{"formula": "BaBe2N2", "sg": "I4/mcm", "xc": "diffusion Monte Carlo on cohesion (with LDA's fixed nodes)", "DMC cohesive energy [eV atom⁻¹]": 4.84}
{"formula": "wurtzite-stannite Cu2MgSiS4", "xc": "r2SCAN+rVV10", "formation energy from the elements [eV atom⁻¹]": -0.8}
{"formula": "Hf6CoBi2", "sg": "P-62m", "xc": "DFT-r2SCAN", "magnetization M [Bohr magnetons per atom]": 0.0}
{"formula": "Rb7V2Cl4F7", "sg": "I4/mmm", "xc": "r2SCAN+U", "ρ [g/cc]": 3.46, "energy above the convex hull of competing phases [meV atom⁻¹]": 42}
{"formula": "Mn3SiC", "sg": "Cmcm", "xc": "DFT-r2SCAN", "magnetization M [Bohr magnetons per atom]": 1.5}
{"formula": "PbBr2", "sg": "P42/mnm", "xc": "r2SCAN+rVV10", "Pb s character of the valence band edge [%]": 22}
{"formula": "CsRb6GdO5", "sg": "R3", "xc": "DFT-PBE", "ρ [g/cc]": 3.96, "energy above the convex hull of competing phases [meV atom⁻¹]": 26, "cohesion energy [eV atom⁻¹]": 3.31}
{"formula": "KPdCrF6", "sg": "C2", "xc": "r2SCAN+U", "largest atomic magnetic moment [μB]": 2.35, "spontaneous magnetization [T]": 0.08, "energy change from FM to the most stable non-FM ordering [meV per magnetic atom]": -34}
{"formula": "ordered Hg0.5Zn0.5Te", "sg": "I-42d", "xc": "DFT-r2SCAN", "formation energy from the elements [eV atom⁻¹]": -0.4}
{"formula": "Ni2O3", "sg": "Pbcn", "xc": "r2SCAN+U", "largest atomic magnetic moment [μB]": 1.17, "spontaneous magnetization [T]": 0.53, "Fermi-level spin polarization magnitude [%]": 100, "energy change from FM to the most stable non-FM ordering [meV per magnetic atom]": 38.5}
{"formula": "Cu2InAlTe4", "sg": "I-4", "xc": "r2SCAN with spin-orbit coupling", "r2SCAN+SOC band gap [eV]": 0.83}
{"formula": "Rb2AuSn", "sg": "C2/c", "case": "no spin", "xc": "DFT-r2SCAN", "formation energy from the elements [eV atom⁻¹]": -0.3}